{"compound": "NiIr3", "space_group": "I4/mmm", "method": "DFT (r2SCAN)", "ΔHf [eV atom⁻¹]": 0.05}
{"compound": "Cs2TiF6", "space_group": "P-3m1", "method": "DFT (r2SCAN)", "ΔHf [eV atom⁻¹]": -3.55}
{"compound": "SrPdGaSn", "space_group": "R3m", "method": "DFT (r2SCAN)", "ΔHf [eV atom⁻¹]": -0.68}
{"compound": "Ca₆AsN₂I₃", "space_group": "C2/m", "method": "r²SCAN+rVV10", "ΔHf [eV atom⁻¹]": -1.47}
{"compound": "BaPt₅Ga₂", "space_group": "Immm", "method": "DFT (r2SCAN)", "ΔHf [eV atom⁻¹]": -0.71}
{"compound": "Sr₆ZnIn₅", "space_group": "Cmmm", "method": "DFT (r2SCAN)", "ΔHf [eV atom⁻¹]": -0.48}
{"compound": "Sc₁₂Mg₃Hf", "space_group": "P4/mmm", "method": "DFT (r2SCAN)", "ΔHf [eV atom⁻¹]": 0.05}
{"compound": "C₁₄H₂₀Cl₂N₂Na₂O₇S₂", "space_group": "C2", "method": "r²SCAN+rVV10", "ΔHf [eV atom⁻¹]": -0.44}
{"compound": "CrSnO₂", "space_group": "P6₃/mmc", "method": "r²SCAN+U", "ΔHf [eV atom⁻¹]": -1.76}
{"compound": "TiNiAuAl", "space_group": "F-43m", "method": "DFT (r2SCAN)", "ΔHf [eV atom⁻¹]": -0.48}
{"compound": "K₂NF₇", "space_group": "P-1", "method": "DFT (r2SCAN)", "ΔHf [eV atom⁻¹]": -1.41}
{"compound": "Ba3Sb2S7", "space_group": "C2/c", "method": "r²SCAN+rVV10", "ΔHf [eV atom⁻¹]": -1.47}
{"compound": "BaCa5Zn4", "space_group": "P4/mmm", "method": "DFT (r2SCAN)", "ΔHf [eV atom⁻¹]": -0.17}
{"compound": "Ti5VPd4", "space_group": "P4/mmm", "method": "DFT (r2SCAN)", "ΔHf [eV atom⁻¹]": -0.43}
{"compound": "CaEu₂Ag₃Pb₃", "space_group": "P-6m2", "method": "DFT (r2SCAN)", "ΔHf [eV atom⁻¹]": -0.49}
{"compound": "BaCuBi2", "space_group": "Cmcm", "method": "r²SCAN+rVV10", "ΔHf [eV atom⁻¹]": -0.54}
{"compound": "C₂H₁₈CdN₂O₁₂S₂", "space_group": "P-1", "method": "r²SCAN+rVV10", "ΔHf [eV atom⁻¹]": -0.97}
{"compound": "Rb₂NaCmF₆", "space_group": "I4/m", "method": "DFT (r2SCAN)", "ΔHf [eV atom⁻¹]": -3.44}
{"compound": "ZrNiIrZn", "space_group": "I-4m2", "method": "DFT (r2SCAN)", "ΔHf [eV atom⁻¹]": -0.57}
{"compound": "Hf₃Rh₂CuAl₃", "space_group": "P-62m", "method": "DFT (r2SCAN)", "ΔHf [eV atom⁻¹]": -0.76}
{"compound": "C₁₃H₁₁ClN₂O₂", "space_group": "P2₁", "method": "r²SCAN+rVV10", "ΔHf [eV atom⁻¹]": -0.05}
{"compound": "TaPt₁₄Cu", "space_group": "P4/mmm", "method": "DFT (r2SCAN)", "ΔHf [eV atom⁻¹]": -0.25}
{"compound": "Ti₄C₂SbS", "space_group": "P-6m2", "method": "DFT (r2SCAN)", "ΔHf [eV atom⁻¹]": -1.09}
{"compound": "La₅Ag₂N₂", "space_group": "Ima2", "method": "r²SCAN+rVV10", "ΔHf [eV atom⁻¹]": -0.77}